DFT results

We ran r²SCAN on Al₅CaMg₇ (Imm2) and found that its unscreened plasma energy of the conduction electrons is 5.10 eV, its smallest principal value of unscreened ħω_p is 4.32 eV, its lowest bulk plasmon energy is 12.42 eV, its plasmonic quality factor −ε1/ε2 at 633 nm is 1.2, its solar-weighted absorptance of an optically thick sample is 19 % and its visible light transmittance of a 10 nm film is 17 %.
We ran r²SCAN on CrMnPtGa (F-43m) and found that its density of states at the Fermi energy is 0.74 per eV per atom.
When CuInMgTe₃ (Cm) is calculated with r2SCAN+rVV10, the density-of-states mass of conduction electrons is 0.13 m0, the effective density of states in the conduction band at 300 K is 1.2e+18 per cm³, the E_CB2 − E_CB1 is 1.60 eV, the hole effective mass is 0.55 m0, the hole DOS mass mdh is 1.3 m0 and the effective valence band density of states (300 K) is 3.6e+19 per cm³.
We ran r²SCAN on Li4RuTcO6 (C2) and found that its max. atomic-sphere spin moment ms is 1.25 Bohr magnetons.